DFT results

At the LAK level, Ti2Ni3Pd3 [C222] (remark: doubtful: it includes the strain energy of another functional's geometry) shows a ΔE_mix vs. I4/mmm TiPd3 and I4/mmm TiNi3 of 61.33 meV per atom.